| crystal | functional | result |
|---|---|---|
| reaction Rh(CH₂CHCH₂)(CO)₂* + O* → Rh(CH₂CHCH)(CO)₂* + OH* on the Rh(100) surface | rev-vdW-DF2 | C-H distance in the transition state (breaking bond) 1.38 Å; H-O distance in the transition state (forming bond) 1.20 Å; magnitude of the transition state's imaginary frequency (rigid slab) 1341 cm-1; net Bader charge on the adsorbate in the transition state -1.11 e; zero-point correction to the forward barrier -0.15 eV |
| H-transfer step from adsorbed CHC(O)CC(O)O to the Ir(100) surface, CHC(O)CC(O)O* → CC(O)CC(O)O* + H* | rev-vdW-DF2 | C-H distance in the transition state (breaking bond) 1.49 Å; magnitude of the transition state's imaginary frequency (rigid slab) 839 cm-1; net Bader charge on the adsorbate in the transition state -1.04 e; zero-point correction to the forward barrier -0.15 eV |
| CH₂N* → HCN* + H*, Al/Cu-terminated θ-CuAl₂(101) | rev-vdW-DF2 | C-H distance in the transition state (breaking bond) 1.86 Å; magnitude of the transition state's imaginary frequency (rigid slab) 663 cm-1; net Bader charge on the adsorbate in the transition state -2.66 e; zero-point correction to the forward barrier -0.17 eV |